PET-OMAD-S+D3(BJ) (machine-learned potential) gives orthorhombic ZrSe₅ (Cmcm, #63) a bulk modulus of 38 GPa.
DFT-PBEsol gives a mercury substitutional on aluminum (next to 6 Al and 6 Nb) in trigonal Al₂Nb₇HfC₆ (P3m1, #156) (doped with 25% mercury) a N(E) within ~0.4 eV of E_F of 0.272 states/eV per atom.
DFT-r2SCAN predicts that the (110) tetragonal Rh₂WMg surface (P4/mmm, #123) (film thickness 6.1 Å) has a work function of 4.41 eV.
MACE-MPA-0 (machine-learned potential) gives LaYMo2O8 (I-4m2) a bulk modulus of 108 GPa.